First-principles data

When Ti in place of one Si atom 2.5 Å below the Si-terminated tetragonal WSi2(112) surface is calculated with BEEF-vdW on rescaled rev-vdW-DF2 geometries (remark: the same calculation in rev-vdW-DF2 missed its lab check on pure metals), the Ti-for-Si substitution energy vs. solid titanium and silicon is 0.22 eV and the segregation energy relative to the equivalent site 4.4 Å below the surface (negative if this site is favored) is -0.41 eV.
We ran transition-state theory with Eckart tunneling on PBE0-D3(BJ)//ωB97X-D3(BJ) on the gas-phase reaction Si(CH3)2(N(CH3)2)2 + cyclo[OSiH2OSiH2] → Si(CH3)2(N(CH3)2)(OSiH2OSiH2N(CH3)2) (second reactant: a molecular model of a siloxane ring of two Si; surface modeled: silica) (remark: not checked against measurements; overstated, as the saddle lies below the reactants) and found that its log10 of the bimolecular rate constant in cm³/(molecule·s) at 100 °C (high-pressure limit) is -18.5, its log10 of the bimolecular rate constant in cm³/(molecule·s) at 200 °C (high-pressure limit) is -18.0, its log10 of the bimolecular rate constant in cm³/(molecule·s) at 300 °C (high-pressure limit) is -17.7 and its log10 of the bimolecular rate constant in cm³/(molecule·s) at 400 °C (high-pressure limit) is -17.4.
When the gas-phase reaction Mo(CH2CHCH2)Cp(CO)2 → Mo(CH2CHCH2)(CO)2 + Cp is calculated with a collision-limit estimate on r2SCAN-D4//PBE0-D3(BJ) with Lindemann falloff (remark: not checked against measurements; a ground state's spin is unsure), the log10 of the upper-bound first-order rate constant (s⁻¹) at 300 °C under 100 Pa of N2 is -19.5.
When a C atom (bonded to 3 H and C; one of 2 alike) of intact adsorbed AlMe2(OiPr) on NH2/NH3-terminated AlN(0001) (3:1, one adsorbate on each top Al atom) (surface coverage 1.00 nm⁻²) is calculated with PBEsol ΔSCF on r2SCAN+rVV10 geometries (remark: not checked against measurements; the slab has an unscreened polarization field), the chemical shift of the C 1s binding energy against C with 3 H and one C as neighbours in the free AlMe2(OiPr) molecule is -1.50 eV.
When a surface Al atom (bonded to 6 Ru and 2 Al, and to N and Ta of the adsorbate; 0.2 Å above the adsorbate-free surface's top heavy atom) beside reacted Ta(NMe2)5 (split into C8H24N4Ta (on Al and Ru), C2H5N (on Al and Ru) and H (on Ru)) on bare RuAl(110) (coverage 1.00 per nm²) is calculated with PBEsol ΔSCF on r2SCAN+rVV10 geometries (remark: its lab check passed, but had no case like this; other products may be lower), the EB(Al 2p3/2) − EB(substrate Al 2p3/2) is 0.89 eV.
When the gas-phase ligand-exchange reaction In(CH3)3 + Si2H6 → InH(CH3)2 + CH3SiH2SiH3 is calculated with CCSD(T)//ωB97X-D3(BJ) (remark: not checked against measurements), the molar reaction enthalpy ΔrH at T = 298 K is -13.3 kJ/mol.
When substitutional Nb_Hf defect at the (100) 180° domain wall of Pca2_1 HfO2 (no sign change of the tetragonal X2⁻ mode, polar layers in register, net charge +1, defect at fractional position (0, 0, 0) of the nonpolar parent, wall area 51 Å² per defect) is calculated with r2SCAN on r2SCAN+rVV10 geometries (remark: not checked against measurements; uncorrected for its images' field, which can attract the wall), the absolute energy difference between the two domains is 0.004 eV.
We ran r2SCAN+rVV10 on polar orthorhombic (Pca21) HfO2 with Ca on 3.12% of the cation sites and compensating vacancies on 1.56% of the O sites (stress-free, one quasi-random Hf31CaO63 cell) and found that its CN_eff(Ca) is 5.9, its average bond distance of Ca to its bonded neighbors is 2.293 Å, its CN_eff(Hf) is 6.7, its average bond distance of Hf to its bonded neighbors is 2.128 Å, its CN_eff(O) is 3.4 and its average bond distance of O to its bonded neighbors is 2.130 Å.
When the Co(CO)/CoSi(100) adsorption system (Co/Si-terminated, precovered with 13.7 Si atoms nm⁻²) (surface cell area 1.17 nm²) is calculated with rev-vdW-DF2, the shortest Co-Si distance (adsorbate Co, surface Si) is 2.25 Å, the shortest bond from adsorbate Co to surface Co is 2.59 Å, the Co-C bond length of the adsorbed species is 1.75 Å and the C-O bond length of the adsorbed species is 1.16 Å.
When gaseous ZrCl2(NH2)2 (name: diamidodichlorozirconium) is calculated with ωB97M-V without VV10//ωB97X-D3(BJ), the magnitude of the dipole moment is 3.27 D.
When the reaction O-H* + HfCp(NMe2)3 → O-Hf(C5H5)(NMe2)2* + HNMe2 (HfCp(NMe2)3 = (cyclopentadienyl)tris(dimethylamido)hafnium) at a full inhibitor layer of trichloro(propyl)silane (bound by Si(nPr)Cl3 + H* → SiC3H7Cl2* + HCl; 2.5 per nm²) on a-HfO2 with an OH site density of 6.7 sites/nm² (1.19 nm² supercell) is calculated with r2SCAN+rVV10 (remark: a spectator ligand has slipped on or left its metal; an unconfirmed saddle; one patch of a glass that a learned potential made), the Bader partial charge on the reacting O atom in the transition-state structure is -1.32 e, the Bader partial charge on the reacting H atom in the transition-state structure is 0.54 e, the Bader partial charge on the reacting Hf atom in the transition-state structure is 2.45 e and the Bader partial charge on the reacting N atom in the transition-state structure is -1.27 e.
We ran DFT-PBEsol on the 180° domain boundary on (10-10) in wurtzite CdS (zigzag IDB*, -3% biaxial strain in the c-plane) (remark: not checked against measurements) and found that its areal energy density of the domain wall is 126.6 mJ/m², its energy barrier for domain-wall motion by one step, per unit area is 252.9 mJ/m² and its polarization change from one side of the DW to the other is 119.2 μC/cm2.
When the reaction cyclo[CCCHCHCHCH]* → cyclo[CCCCHCHCH]* + H* on Al-terminated Al3Ti(110) is calculated with harmonic transition-state theory on optB88-vdW//rev-vdW-DF2 (remark: the same calculation in rev-vdW-DF2 missed its lab check on barriers), the base-10 logarithm of the forward reaction rate constant in s⁻¹ at 200 °C is -3.4, the base-10 logarithm of the forward reaction rate constant in s⁻¹ at 300 °C is -0.5, the base-10 logarithm of the forward reaction rate constant in s⁻¹ at 400 °C is 1.5 and the log10 of the reverse rate coefficient in s⁻¹ per surface site at 300 °C, for unit coverages of the reacting species is 3.9.
We ran HSE06 on r2SCAN geometries on a Zn atom (neighbours O at 1.95, 1.97, 1.97 and 2.06 Å; H at 1.91 Å; nearest metal Zn at 2.89 Å; 1.91 Å from the defect) at interstitial H (charge 0; as H on metal; nearest metals Zn at 1.8 Å, Zn at 1.9 Å, In at 2.1 Å, Zn at 2.1 Å and In at 3.2 Å) in amorphous In-Ga-Zn oxide (In:Ga:Zn = 5:1:6) (remark: a learned potential made the glass; the structure isn't a minimum in HSE06; this form is never the stable one in HSE06) and found that its s contribution to the local spin moment in the PAW sphere is -0.006 electrons, its spin-up minus spin-down p occupancy of the atom's PAW sphere is -0.005 electrons and its d component of the site-projected spin magnetisation (PAW sphere) is 0.026 electrons.
When an In atom (bonded to 5 O at 2.08 to 2.23 Å) in amorphous 5:1:3 indium-gallium-zinc oxide (quenched sample no. 1, free of defects) is calculated with r2SCAN with semicore states (remark: such values missed their lab check, which had only other elements; a learned potential made the glass), the ¹¹⁵In quadrupole coupling C_Q (eQV_zz/h) is -170 MHz.
We ran HSE06 on r2SCAN geometries on an In atom (bonded to 5 O at 2.04 to 2.60 Å) in a-InGaZnO4 (quenched sample no. 7, free of defects) (remark: such values missed their lab check, which had only other elements; a learned potential made the glass) and found that its ¹¹⁵In quadrupole coupling C_Q (eQV_zz/h) is -308 MHz.
When L12 Pt3Zn (Pm-3m, no. 221) (r2SCAN lattice parameters and atomic positions) is calculated with HSE06 + Boltzmann transport with a constant mean free path (remark: not checked against measurements), the orbital magnetoresistance with the field perpendicular to the current (three-axis average, field × mean free path = 100 T nm) is 0.80 %, the orbital magnetoresistance with the field perpendicular to the current (three-axis average, field × mean free path = 1000 T nm) is 30 %, the three-axis-averaged longitudinal orbital magnetoresistance at Bλ = 100 T·nm is 0.28 % and the three-axis-averaged longitudinal orbital magnetoresistance at Bλ = 1000 T·nm is 8.3 %.
When F⁺ fragment ion production via e⁻ + GeOF → GeO + F⁺ + 2e⁻ in the gas phase is calculated with CCSD(T)//ωB97X-D3(BJ) (remark: not checked against measurements), the thermochemical threshold at 0 K is 19.80 eV.
We ran HSE06 on r2SCAN+rVV10 geometries on yttrium-doped Hf0.5Zr0.5O2, monoclinic P21/c polymorph, 6.25% cation-site substitution, 1.56% of O sites vacant as compensation (polar-phase (001) in-plane lattice, ε∥ = -1%, this phase in its lowest-energy epitaxial orientation, single quasirandom Hf15Zr15Y2O63 supercell) (remark: not checked against measurements) and found that its calculated band-gap energy (counting any defect levels) is 5.29 eV.
When vanadium on W's site in free-standing monolayer WSe2 (2H) under 4% biaxial tension is calculated with r2SCAN+rVV10 (remark: not checked against measurements), the neutral-defect formation energy versus bcc V and bcc W is -0.51 eV.
When a Cl atom (bonded to H, and to Al of the surface; donating an H bond to F) of intact adsorbed HCl on F/a-Al2O3 at 7.2 F atoms nm⁻² (surface coverage 0.90 nm⁻²) is calculated with r2SCAN on r2SCAN+rVV10 geometries (remark: one small patch, and a learned potential made the glass; the surface is metastable, as it has a lower form; a bond of the surface opens), the Bader charge on Cl in the ground state is -0.51 e, the Bader charge of Cl with the core hole (hole charge included) is 0.16 e and the increase in the adsorbate's Bader electron population with the core hole (an overestimate of the charge transfer) is 0.17.
When the gas-phase dissociation LaOF⁺ → LaF⁺ + O is calculated with ωB97M-V//ωB97X-D3(BJ) (remark: not checked against measurements), the dissociation energy at 0 K is 4.33 eV.
We ran ωB97M-V//r2SCAN+rVV10 on iPrOH adsorbed on Si0.5Ge0.5(100), with OH on each dimer's Si and H on its Ge, on alternate sides of the row (undissociated, 0.82 molecules/nm²) (remark: not checked against measurements; one random arrangement of the alloy) and found that its adsorption energy, negative when adsorption is favourable is -0.78 eV.
When an O vacancy near the interface of amorphous Al2O3 on bixbyite In2O3(001) (0.0 Å into the bixbyite In2O3 from interface 1, at a site bonded to 1 Al + 2 In) is calculated with DFT-HSE06 (remark: one site in one model; not converged with the cell's size; this method missed its lab check), the EV-referenced ε(+2/0) of bixbyite In2O3 is 2.30 eV, the transition level below conduction band of bixbyite In2O3 (+2/0) is 0.30 eV, the +2/0 trap level above the valence band edge of amorphous Al2O3 is 2.47 eV and the conduction band minimum of amorphous Al2O3 minus the (+2/0) charge transition level is 2.96 eV.